Calculated properties

| compound | symmetry | case | theory | result | expt. |
|---|---|---|---|---|---|
| orthorhombic AuAg2CuIn12 | Pmm2 | at 2 GPa | r2SCAN meta-GGA | lattice constant a 4.634 Å; lattice constant b 5.923 Å; lattice constant c 13.77 Å; density 8.148 g/cm³; mean distance to the nearest neighbour 2.758 Å; shortest distance from In to its first shell of neighbours 2.627 Å | - |
| Nb2Cd3As4 | P-43m | - | r2SCAN meta-GGA | lattice constant a 6.022 Å; density 6.256 g/cm³; mean distance to the nearest neighbour 2.584 Å | - |
| tetragonal Mn3SiC | I4/mcm | - | GGA-PBE | lattice constant a 5.188 Å; lattice constant c 7.881 Å | - |
| monoclinic MnAu | C2/m | -0.5% biaxial strain in the (100) plane | GGA-PBEsol | lattice constant a 4.856 Å; lattice constant b 2.919 Å; density 13.50 g/cm³; mean distance to the nearest neighbour 2.730 Å; shortest distance from Au to its first shell of neighbours 2.730 Å; longest distance from Au to its first shell of neighbours 2.919 Å | - |
| rhombohedral Ti2CN | R-3m | - | GGA-PBEsol | lattice constant a 3.007 Å; lattice constant c 29.46 Å; density 5.261 g/cm³; mean distance to the nearest neighbour 2.114 Å | - |
| monoclinic TiPtS2Se2 | C2/m | - | rVV10 | lattice constant a 13.13 Å; lattice constant b 3.600 Å; lattice constant c 6.081 Å; density 5.999 g/cm³; mean distance to the nearest neighbour 2.493 Å; β of the conventional cell 116.4 ° | - |
| trigonal Ge2Bi2Te5 | - | - | r²SCAN+rVV10 | lattice constant a 4.305 Å; lattice constant c 17.48 Å; density 7.111 g/cm³; mean distance to the nearest neighbour 3.013 Å | a = 4.281, c = 17.265 Å (trigonal, 87 K), density 7.28 g/cm³ (trigonal, 87 K, from X-ray cell) |
| tetragonal ordered Cd0.5Hg0.5O | P4/mmm | - | GGA-PBEsol | lattice constant a 3.374 Å; lattice constant c 4.755 Å; density 10.58 g/cm³; mean distance to the nearest neighbour 2.378 Å | - |
| white tin (Sn) | - | -0.8% uniaxial strain along [110] | GGA-PBE | lattice constant a 5.918 Å; lattice constant c 3.233 Å; density 6.964 g/cm³; mean distance to the nearest neighbour 3.067 Å; shortest distance from Sn to its first shell of neighbours 3.067 Å; longest distance from Sn to its first shell of neighbours 3.233 Å | unstrained Sn (white tin (β, body-centred tetragonal), I41/amd): density 7.3 g/cm³; unstrained Sn (white tin, tetragonal, I41/amd): a = 5.831, c = 3.182 Å |
| monoclinic Mg4SSeTe2 | Pm | at 0.5 GPa | GGA-PBE | lattice constant a 7.063 Å; lattice constant b 4.351 Å; lattice constant c 7.542 Å; density 3.320 g/cm³; mean distance to the nearest neighbour 2.578 Å; mean distance from the Mg site to its 4 nearest neighbours 2.667 Å | - |
| ZnV2O6 | C2 | +1.5% uniaxial strain along [001] | GGA-PBEsol | lattice constant a 9.822 Å; lattice constant b 3.591 Å; lattice constant c 6.833 Å; density 3.648 g/cm³; mean distance to the nearest neighbour 1.737 Å; shortest distance from V to its first shell of neighbours 1.659 Å | unstrained ZnV2O6 (C2): density 4.38 g/cm³ (single crystal, X-ray density) |
| orthorhombic Ba2BiTaO6 | Pmm2 | +4.5% biaxial strain in the (001) plane | GGA-PBE | lattice constant a 4.262 Å; lattice constant b 8.403 Å; lattice constant c 5.108 Å; density 6.904 g/cm³; mean distance to the nearest neighbour 2.145 Å; shortest distance from Bi to its first shell of neighbours 2.170 Å | - |